compound  case  theory  remark  electron energy E_max at peak ionization cross section [eV]
gaseous SnCl2(NEtMe)  name: dichloro(ethylmethylamido)tin  binary-encounter-Bethe (BEB) theory on G0W0 levels//ωB97X-D3(BJ)  not checked against measurements  66
gaseous InH2  name: indium dihydride  binary-encounter-Bethe (BEB) theory on G0W0 levels//ωB97X-D3(BJ)  not checked against measurements  64
gaseous Si(CF3)Cl2  name: dichloro(trifluoromethyl)silicon  binary-encounter-Bethe (BEB) theory on G0W0 levels//ωB97X-D3(BJ)  not checked against measurements  85
gaseous GeMe3(vinyl)  name: trimethyl(vinyl)germane  binary-encounter-Bethe (BEB) theory on G0W0 levels//ωB97X-D3(BJ)  not checked against measurements  68